Calculated properties

## PdF4 [Fdd2]
optB88-vdW results
computed band gap: 0.8 eV

## Sr2CN2BrI [Cm, monoclinic]
LAK results
computed smallest direct gap: 4.785 eV

## Mg-La-Y-Al compound MgLaYAl [F-43m, cubic]
DFT (r2SCAN) results
volume: 27 Å³ per atom

## tantalum niobium nitride (Ta4NbN5) [P-6m2, hexagonal]
DFT (r2SCAN) results
formation energy: -1.3 eV per atom

## zinc telluride (ZnTe) [P63mc, hexagonal]
RS-DDH results
computed band gap: 2.1 eV
measured: ZnTe (cubic, F-43m): band gap = 2.26 eV (300 K)

## Li2AlBSe4 [I-4]
r2SCAN+D4 results
mean electron effective mass: 0.42 electron masses

## Pt-Rh-In compound PtRhIn2 [P4/mmm, tetragonal]
DFT (PBEsol) results
formation energy: -0.4 eV per atom

## NbWS3Te [P3m1, trigonal]
rVV10 results
formation energy: -0.8 eV per atom

## palladium indium antimonide (PdInSb) [P4/nmm, tetragonal]
DFT (PBEsol) results
remark: doubtful
Drude plasma energy (along c): 4.578 eV

## TiPtSe4 [P-3m1]
rVV10 results
formation energy: -0.7 eV per atom

## In4Bi3N [P-43m]
optPBE-vdW results
density of states within about 0.4 eV of the Fermi level: 0.533 states/eV per atom

## Ca2Al3 [Fdd2]
vdW-DF3-opt2 results
density of states within about 0.2 eV of the Fermi level: 0.494 states/eV per atom